First-principles data

- Ga3InN2Sb2 [Cm]: r²SCAN+SOC (remark: doubtful: it includes the strain energy of another functional's geometry) formation energy from the elements -0.01 eV/atom
- Ga4Ni4Ru3FeMn4 [P-43m]: r2SCAN formation energy from the elements -0.30 eV/atom
- Ag2GeTe3 [Cmc21]: r²SCAN+SOC (remark: doubtful: it includes the strain energy of another functional's geometry) formation energy from the elements -0.08 eV/atom
- InScSe2 [R3m]: PBEsol formation energy from the elements -1.17 eV/atom
- PbSn3Ca2Sr2Te8 [C2/m]: r2SCAN formation energy from the elements -1.11 eV/atom
- Sn4Fe [P4/mcc]: r2SCAN (remark: doubtful: it includes the strain energy of another functional's geometry) formation energy from the elements 0.23 eV/atom
- Sr4Pt2Cd6Al5Ga3 [Fmm2]: vdW-DF (remark: doubtful: it includes the strain energy of another functional's geometry) formation energy from the elements -0.45 eV/atom
- Au4ScCa [P4/mmm]: r²SCAN+rVV10+SOC (remark: doubtful: it includes the strain energy of another functional's geometry) formation energy from the elements -0.74 eV/atom